{"formula": "GeC", "sg": "Ama2, no. 40", "xc": "optPBE-vdW", "formation enthalpy [eV/atom]": 0.78}
{"formula": "CaCrOTe", "sg": "Pmn21", "xc": "DFT-r2SCAN", "remark": "doubtful", "formation enthalpy [eV/atom]": -1.65}
{"formula": "CuSiP2", "sg": "I-42d", "xc": "DFT-HSE06", "formation enthalpy [eV/atom]": -0.10}
{"formula": "RbTaOBr4", "sg": "C2, no. 5", "xc": "DFT-PBEsol", "remark": "doubtful: it includes the strain energy of another functional's geometry", "formation enthalpy [eV/atom]": -1.74}
{"formula": "Mg2RhAu4", "sg": "I4/mmm, no. 139", "xc": "DFT-r2SCAN", "formation enthalpy [eV/atom]": -0.40}
{"formula": "CdGePBi", "sg": "I212121, no. 24", "xc": "DFT-PBEsol", "formation enthalpy [eV/atom]": 0.11}
{"formula": "KNaZn2Bi2", "sg": "P4mm, no. 99", "xc": "DFT-HSE06", "formation enthalpy [eV/atom]": -0.30}
{"formula": "Ti3Se", "sg": "Cmcm, no. 63", "xc": "DFT-HSE06", "formation enthalpy [eV/atom]": -0.73}